Q: What does DFT-r2SCAN give for a (110)-cut slab of GaAs (gallium monoarsenide) (about 10 Å thick)?
A: The electron affinity χ is 4.07 eV.

Q: What does HSE06@PBE give for a two-dimensional (2D) nanosheet of Hf₃Se₅S?
A: The electron affinity χ is 5.17 eV.